{"compound": "AsMgPSi", "space_group": "I2₁2₁2₁", "method": "r2SCAN", "mean nearest-neighbour (NN) distance of arsenic for a coordination number of 2 [Å]": 2.349}
{"compound": "AlAsNa₃P", "space_group": "C2/m", "method": "r2SCAN", "mean nearest-neighbour (NN) distance of arsenic for a coordination number of 2 [Å]": 2.512, "mean nearest-neighbour (NN) distance of phosphorus for a coordination number of 2 [Å]": 2.410}